r2SCAN+U predicts that FeSe2O5 (space group C2/c) has a mean Bader basin volume (Fe) of 9.8 Å³, a mean Bader basin volume (Se) of 14.9 Å³ and a mean Bader basin volume (O) of 14.2 Å³.
r2SCAN+rVV10 gives the calcium cerium thorium arsenide Ca3CeTh2As6 (space group C2/m) a mean Bader basin volume (Ca) of 14.4 Å³, a mean Bader basin volume (Ce) of 20.5 Å³, a mean Bader basin volume (Th) of 22.9 Å³ and a mean Bader basin volume (As) of 35.6 Å³.
r2SCAN+rVV10 predicts that CsAuSiS3 (space group C2/m) has a mean Bader basin volume (Cs) of 38.5 Å³, a mean Bader basin volume (Au) of 31.1 Å³, a mean Bader basin volume (Si) of 5.7 Å³ and a mean Bader basin volume (S) of 30.7 Å³.
DFT (r2SCAN) gives intermetallic HfRh2Al5 (space group I4/mmm) a mean Bader basin volume (Hf) of 17.2 Å³, a mean Bader basin volume (Rh) of 24.1 Å³ and a mean Bader basin volume (Al) of 11.4 Å³.